Calculated properties

Ga1 Hf1 Rh4 Zn2 in P4/mmm, neutral Hf-on-Rh antisite (Hf_Rh), 32-atom cell | hybrid DFT (HSE06) | N(E) within ~0.4 eV of EF: 0.207 states/eV per atom
Al1 Ni1 Th1 in P31m | DFT (PBEsol) | N(E) within ~0.4 eV of EF: 0.618 states/eV per atom
ordered Zr0.5Ti0.5Te2 in P2/m | DFT-LDA | N(E) within ~0.4 eV of EF: 0.485 states/eV per atom
Ca1 Ir4 Si2 in P42/mnm | DFT (r2SCAN) | N(E) within ~0.4 eV of EF: 0.579 states/eV per atom
As1 Rh6 Sn3 Sr1 in P-6m2, neutral Sr interstitial (Sr_i), 33-atom cell | MS0 | N(E) within ~0.4 eV of EF: 0.399 states/eV per atom
Hf1 Ni2 Si2 in I4/mmm | DFT (r2SCAN) | N(E) within ~0.4 eV of EF: 0.506 states/eV per atom
MnCoAl12 in Amm2, neutral Al vacancy (next to 9 Al and 2 Mn), 28-atom cell | r2SCAN-L | N(E) within ~0.4 eV of EF: 0.368 states/eV per atom
MnCo2Al in P4/mmm, Si substituting for Al, 1 in 8 | DFT (PBEsol) | N(E) within ~0.4 eV of EF: 0.537 states/eV per atom | spin polarization around the Fermi energy: 66.92 % | net spin magnetization integrated over the cell: 33.09 μ_B | largest local magnetic moment (spin contribution): 2.752 μ_B